Computed values

We ran ωB97M-V//r2SCAN+rVV10 on the etch step (*O)2Si(OH)2 + HF(g) + H2O(g) → (*O)SiF(OH)2 + *OH + H2O(g) (HF breaking the Si-O back bond, with H2O as the proton's relay) on hydroxylated (0001) surface of α-quartz SiO2 with 9.7 geminal silanol groups nm⁻² (surface unit cell of 1.44 nm²) (remark: r2SCAN+rVV10 missed its lab check on barriers) and found that its activation barrier (from the adsorbed state) is 1.43 eV, its transition-state energy (relative to the separated reactants) is 0.51 eV and its reverse barrier (from the adsorbed products) is 0.57 eV.
We ran RPBE//r2SCAN+rVV10 on the etch step (*Ge)(*GeH)(*Si)SiH + HF(g) → (*Ge)(*GeH)SiHF + *SiH (HF breaking the Si-Si back bond) on H-terminated Si0.5Ge0.5(100)-(2×1) with one H per dimer atom (silicon atom with starting bonds of 1.49 Å to hydrogen, 2.36 Å to silicon and 2.40 and 2.45 Å to germanium, losing the 2.36 Å bond, 1.22 nm² simulation cell) (remark: r2SCAN+rVV10 missed its lab check on barriers; one random arrangement of the alloy) and found that its activation barrier (from the adsorbed state) is 1.66 eV, its transition-state energy (relative to the separated reactants) is 1.69 eV, its reverse barrier is 1.92 eV and its overall barrier (largest rise from any state to a later one) is 1.69 eV.